| Formula | Space group | Theory | Remark | Energy of formation [eV/atom] | expt. |
|---|---|---|---|---|---|
| B2 CoFe | Pm-3m | PBEsol | - | -0.03 | - |
| trigonal Sn2PbSi | No. 156 | LDA | doubtful: it includes the strain energy of another functional's geometry | 0.22 | - |
| monoclinic Eu3Ga2As4 | No. 15 | PBE+U | - | -0.87 | - |
| Au2IBr | I41md | PBE+D3(BJ) | - | -0.16 | - |
| trigonal ordered Mo0.5W0.5Sb | No. 164 | MACE-MPA-0 (machine-learned potential) | - | 0.56 | - |
| IrCoCuAl | F-43m | r²SCAN | doubtful: it includes the strain energy of another functional's geometry | -0.27 | - |
| trigonal NbBiCl | No. 156 | PBE+D3(BJ) | - | -0.49 | - |
| orthorhombic ordered ZrSi0.25Ge0.75 | No. 25 | PBEsol | - | -0.59 | - |
| trigonal HfW5N6 | No. 162 | r²SCAN | - | -0.47 | - |
| BaSnO2 | P4mm | LDA | - | -2.30 | - |
| rhombohedral ZrSnPtSe6 | No. 146 | MS2 | doubtful: it includes the strain energy of another functional's geometry | -0.67 | - |
| monoclinic CsAuBr3 | No. 12 | revTPSS | doubtful: it includes the strain energy of another functional's geometry | -0.94 | - |
| rhombohedral CaPTe3 | No. 148 | PBE+D3(BJ) | - | -0.55 | - |
| Na4SiCO6 | C2 | PBE | - | -1.89 | - |
| AsSb3Se3Te3 | R3m | PBE+D3(BJ) | - | -0.17 | - |
| hexagonal K3Mo2O7I | No. 194 | AM05 | doubtful: it includes the strain energy of another functional's geometry | -2.02 | - |
| Ti3NiSi4 | Pm | MACE-MPA-0 (machine-learned potential) | - | -0.58 | - |
| monoclinic Sc3YAl2N6 | No. 12 | r²SCAN | doubtful: it includes the strain energy of another functional's geometry | -1.72 | - |
| Ag3Zn3Sn2 | Pmm2 | PET-OMat-S (machine-learned potential) | - | 0.04 | - |
| monoclinic PdCoSi2 | No. 11 | r²SCAN+rVV10 | doubtful: it includes the strain energy of another functional's geometry | -0.47 | - |
| rutile GeO2 | - | PBEsol | - | -1.76 | formation enthalpy = -580.2 kJ/mol, or -2.0045 eV/atom (crII, 298.15 K) |
| Pb2Ti2P3Cl3 | P-6m2 | PBE | - | -0.61 | - |
| Al5P2As2Sb | Imm2 | LDA | - | -0.42 | - |
| orthorhombic LaNiIn2 | No. 65 | PBEsol | - | -0.45 | - |
| orthorhombic Al3Hf2C2N3 | No. 44 | LAK | doubtful: it includes the strain energy of another functional's geometry | -0.99 | - |
| orthorhombic ordered Ta0.25Nb0.75Se2 | No. 65 | PBEsol | - | -0.65 | - |
| trigonal TiWAl10 | No. 149 | rSCAN | - | -0.20 | - |
| tetragonal CuSn2ZnO4 | No. 99 | rev-vdW-DF2 | - | -1.11 | - |
| orthorhombic Li2CoFeF7 | No. 74 | PBE+U | - | -2.71 | - |
| rock-salt SiC | No. 225 | PBE | - | 0.47 | SiC (phase not stated): formation enthalpy = -65.3 kJ/mol (298 K) |
| rhombohedral CdTiP2 | No. 160 | PBEsol | - | -0.21 | - |
| trigonal ZrSiCSn | No. 156 | LDA | - | 0.27 | - |